Computed values

| Compound | Symmetry | Theory | me* [mₑ] |
|---|---|---|---|
| HK2PZn | P21/m | r2SCAN | 0.57 |